Simulation summary

TiNb3Al2C2 (space group P3m1)
functional: DFT-r2SCAN
crystal elongation from the Wulff construction: 1.11
flatness of the equilibrium crystal habit: 1
area-weighted mean surface energy from the Wulff construction: 2.31 J m-2
formation energy of a 5 nm nanoparticle: -0.389 eV/atom
equilibrium morphology sphericity: 0.92

Lu4BiP3 (space group I4/mmm)
functional: r2SCAN+rVV10
crystal elongation from the Wulff construction: 1.13
flatness of the equilibrium crystal habit: 1
area fraction of the dominant facet family in the Wulff shape: 69 %
area-weighted mean surface energy from the Wulff construction: 0.79 J m-2
formation energy of a 5 nm nanoparticle: -1.304 eV/atom
equilibrium morphology sphericity: 0.80

Nb3Se4 (space group P63/m)
functional: r2SCAN+rVV10
crystal elongation from the Wulff construction: 1.25
flatness of the equilibrium crystal habit: 1
area fraction of the dominant facet family in the Wulff shape: 55 %
area-weighted mean surface energy from the Wulff construction: 0.865 J m-2
formation energy of a 5 nm nanoparticle: -0.880 eV/atom
equilibrium morphology sphericity: 0.93

MnBe2Si (space group I-4m2)
functional: DFT-r2SCAN
crystal elongation from the Wulff construction: 1.07
flatness of the equilibrium crystal habit: 1
area-weighted mean surface energy from the Wulff construction: 2.083 J m-2
formation energy of a 5 nm nanoparticle: -0.076 eV/atom
equilibrium morphology sphericity: 0.92